First-principles data

Task: estimate the ωB97X-D3(BJ) result for gaseous SeH(NCO)⁻ (doublet, anion of: hydrido(isocyanato)selenium).
Answer: d(Se–H) 1.460 Å, d(Se–N) 2.576 Å and H–Se–N angle 79 degrees

Task: estimate the ωB97X-D3(BJ) result for gaseous SeH(vinyl)⁻ (doublet, anion of: hydrido(vinyl)selenium) (remark: the ion is at best metastable).
Answer: center-to-ligand Se-H separation 1.464 Å, center-to-ligand Se-C separation 2.630 Å and C–Se–H angle 80 degrees

Task: estimate the ωB97X-D3(BJ) result for gaseous SeH⁺ (triplet, cation of: selenium monohydride).
Answer: d(Se–H) 1.485 Å